Simulation summary

According to HSE06, a neutral C interstitial (Cᵢ) in Ba₃Rh₂BiO₉ [P3̄m1] (30-atom cell, chemical potentials of the pure elements) (remark: doubtful: it includes the strain energy of another functional's geometry) has a formation enthalpy of -1.84 eV.
At the HSE06 level, a neutral Si vacancy (site 2 of 3) in La2Rh3ZnSi4 [P-4m2] (40-atom cell, from the pure elements) (remark: doubtful: it includes the strain energy of another functional's geometry) shows a formation enthalpy of 2.11 eV.
According to r2SCAN, a neutral vacancy on the In sublattice (V_In) (6-fold site) in CsIn₃ [F222] (In-rich case, periodic cell with 24 atoms) (remark: doubtful: a label or description may not fit the structure that was computed) has a formation enthalpy of 1.34 eV.
According to HSE06, neutral antisite vanadium on the Mo sublattice in V₂MoCr [P4/mmm] (32-atom cell, chemical potentials of the pure elements) (remark: doubtful: it includes the strain energy of another functional's geometry) has a formation enthalpy of 0.20 eV.
According to PET-OMat-S (machine-learned potential), neutral antisite Sn on the Ge sublattice (Sn_Ge) (site 2 of 6) in ordered Sn₀.₂₅Ge₀.₇₅ [P3m1] (Sn-rich case, periodic cell with 32 atoms) has a formation enthalpy of 0.20 eV.
According to WC, a neutral vacancy on the Fe sublattice (V_Fe) (site 3 of 4) in Fe₇Ni [R3̄m] (Fe-rich case, periodic cell with 32 atoms) (remark: doubtful: it includes the strain energy of another functional's geometry) has a formation enthalpy of 2.32 eV.
At the r2SCAN+D4+SOC level, a neutral vacancy on the Bi sublattice (V_Bi) in MgIn₂Bi [P4/mmm] (32-atom cell, chemical potentials of the pure elements) (remark: doubtful: it includes the strain energy of another functional's geometry) shows a formation enthalpy of 0.93 eV.
At the HSE06 level, a neutral vacancy on the Te sublattice (V_Te) (site 7 of 7) in Mg₂CdHg₄Te₇ [Cm] (42-atom cell, chemical potentials of the pure elements) (remark: doubtful: it includes the strain energy of another functional's geometry) shows a formation enthalpy of 3.66 eV.
According to HSE06, a neutral C vacancy (next to 3 Ti and 3 V) in WTi2VC4 [R-3m] (32-atom cell, from the pure elements) (remark: doubtful: it includes the strain energy of another functional's geometry) has a formation enthalpy of 0.45 eV.
According to PET-MAD-S 1.6 (machine-learned potential), a neutral Ge vacancy (site 4 of 10) in Ge10SiC [Cm] (36-atom cell, from the pure elements) has a formation enthalpy of 2.32 eV.
At the HSE06 level, a neutral vacancy on the Zn sublattice (V_Zn) (site 1 of 2) in Cd₃Zn₂SeTe₄ [R3m] (40-atom cell, chemical potentials of the pure elements) (remark: doubtful: it includes the strain energy of another functional's geometry) shows a formation enthalpy of 3.24 eV.
At the PBEsol level, the neutral O self-interstitial (Oᵢ) in SrHfP₂O₈ [C2/m] (36-atom cell, chemical potentials of the pure elements) shows a formation enthalpy of 1.65 eV.